Calculations on bismuth-doped germanium (Fd-3m) with a substitutional dopant concentration of 6.8×10²⁰ cm⁻³ (1.56 at.%) (periodic charge-neutral doping, pristine r2SCAN lattice constants, SOC not included, using the L-valley conduction band edge) with TASK on r2SCAN geometries (remark: not checked against measurements) yield a carrier group velocity at the Fermi surface divided by that of the pristine host band, corrected for the array's zone folding of 0.95, a band-unfolding weight on the Fermi surface of 87 %, a fraction of the band's weight on bismuth at the Fermi surface of 7.3 % and a band weight on replaced host atom (undoped, at FS) of 1.6 %.
Calculations on sphalerite-structure ZnO:Cd (33.3 at.% of cations) (cell and ions relaxed to zero stress, single Zn₃₂Cd₁₆O₄₈ SQS cell) with r2SCAN+rVV10 yield an average Bader charge per Zn atom of 1.28 e, an average Bader charge per Cd atom of 1.20 e and an average Bader charge per O atom of -1.25 e.
With CCSD(T)//PBE0-D3(BJ), we obtain for the gas-phase reaction BMe2(NEt2) → BMe2(NHEt) + C2H4 (remark: not checked against measurements) a ΔH‡ (298 K), one step of 347.1 kJ/mol.
With transition-state theory with Eckart tunneling on ωB97M-V//ωB97X-D3(BJ), we obtain for the gas-phase oxidative addition CuCl + CH3CH2I → Cu(C2H5)ClI (remark: this method missed its lab check on rates; a lower saddle may exist; needs a change of spin, so may be far slower; may be far slower at low pressure; the pair may be trapped as a complex; a path in another spin may be far faster; backside and radical paths weren't searched) a log10 of the fraction of collisions that react via the triplet pathway at 100 °C in the high-pressure limit of -32.1, a log10 of the fraction of collisions that react via the triplet pathway at 200 °C in the high-pressure limit of -26.0, a log10 of the fraction of collisions that react via the triplet pathway at 300 °C in the high-pressure limit of -22.0 and a log10 of the fraction of collisions that react via the triplet pathway at 400 °C in the high-pressure limit of -19.2.